Simulation summary

Bi₂SbTe₃ [P3̄m1] was studied in GGA-PBEsol, where its volume equals 31 Å³/atom.

SrHfN2 [P4/nmm] (at 20 GPa) was studied in optB88-vdW, where its computed lowest direct band-gap energy E_dir equals 1.485 eV.